Al/Ta co-substituted Pca2₁ Hf0.5Zr0.5O2 (Al on 6.25% of cation sites, Ta on 6.25% of cation sites), epitaxially strained to the (001) plane of the polar phase at -2% biaxial strain, in its own lowest-energy orientation, single Hf14Zr14Al2Ta2O64 SQS by r2SCAN+rVV10 -> effective coordination number of Al 5.7, mean bond length of Al 1.961 Å, effective coordination number of Hf 6.6, mean bond length of Hf 2.123 Å, effective coordination number of Zr 6.6, mean bond length of Zr 2.141 Å